Simulation summary

According to DFT-LDA, rock-salt InSe [Fm-3m] has a density of states within about 0.2 eV of the Fermi level of 0.466 states/eV per atom and a mean Fermi velocity of 9.114 10⁵ m/s.
At the DFT (PBEsol) level, Nb2AlSiGe [#44] shows a density of states within about 0.2 eV of the Fermi level of 0.458 states/eV per atom, a shear modulus (Hill average) of 85.12 GPa, a Young's modulus (Hill average) of 217.0 GPa, a Poisson's ratio (Hill average) of 0.275, a longitudinal speed of sound in a polycrystal of 6.424 km/s and a transverse speed of sound in a polycrystal of 3.581 km/s.
According to WC, Sr2CuO3 [#71] has a density of states within about 0.2 eV of the Fermi level of 0.118 states/eV per atom.
According to r2SCAN meta-GGA, VB3 [R-3m] has a density of states within about 0.2 eV of the Fermi level of 0.335 states/eV per atom.
According to mBEEF, MnFe2 [#63] (biaxial ε∥ = -1.2%, (100) plane) has a density of states within about 0.2 eV of the Fermi level of 1.091 states/eV per atom.
According to HSE06 hybrid DFT, Co2MnSb [Fm-3m] (on the lattice of Co2MnGa) has a density of states within about 0.2 eV of the Fermi level of 0.235 states/eV per atom, a spin polarisation near the Fermi level of 24.98 % and a largest spin moment on one atom of 3.887 μB.
According to r²SCAN+rVV10, Pt2Au [#227] (remark: doubtful) has a density of states within about 0.2 eV of the Fermi level of 0.438 states/eV per atom.
According to HSE06 hybrid DFT, RaAu2Br6 [#71] (remark: doubtful: it relaxed to a cell whose proportions differ from the given one's by over 8%) has a density of states within about 0.2 eV of the Fermi level of 0.106 states/eV per atom.
According to WC, Ti2VAu [P4/mmm] (remark: doubtful: the average over energy may be far from the value at the Fermi level itself, and can even change the other way) has a density of states within about 0.2 eV of the Fermi level of 1.077 states/eV per atom.
According to WC, Sc2InO [#166] has a density of states within about 0.2 eV of the Fermi level of 0.297 states/eV per atom and a mean Fermi velocity of 5.328 10⁵ m/s.
At the DFT (PBEsol) level, ScHf2N [Cmmm] shows a density of states within about 0.2 eV of the Fermi level of 0.684 states/eV per atom, a mean Fermi velocity of 3.657 10⁵ m/s, a shear modulus (Hill average) of 53.30 GPa, a Young's modulus (Hill average) of 139.7 GPa, a Drude plasma energy (mean over directions) of 4.174 eV and a resistivity times mean free path, ρλ (mean over directions) of 11.99 10⁻¹⁶ Ω m².
According to DFT (PBEsol), Zr2MoPd [#123] (using the Ti2MoPd cell parameters) has a density of states within about 0.2 eV of the Fermi level of 0.515 states/eV per atom and a mean Fermi velocity of 3.550 10⁵ m/s.